First-principles data

Formula	Symmetry	Theory	Result
In₂SiO₅	Pnnm	r2SCAN meta-GGA	mean force-constant self-term for In 300 N/m; mean force-constant self-term for Si 666 N/m; mean force-constant self-term for O 273 N/m
vacancy-ordered double perovskite Cs2TcCl6	Fm-3m	r²SCAN+rVV10	mean force-constant self-term for Cs 31 N/m; mean force-constant self-term for Tc 293 N/m; mean force-constant self-term for Cl 80 N/m
MgTeO₄	P2₁/c	r2SCAN meta-GGA	mean force-constant self-term for Mg 158 N/m; mean force-constant self-term for Te 736 N/m; mean force-constant self-term for O 255 N/m
ordered MgSn₀.₅Ge₀.₅N₂	Pmn2₁	r2SCAN meta-GGA	mean force-constant self-term for Mg 186 N/m; mean force-constant self-term for Sn 361 N/m; mean force-constant self-term for Ge 423 N/m; mean force-constant self-term for N 272 N/m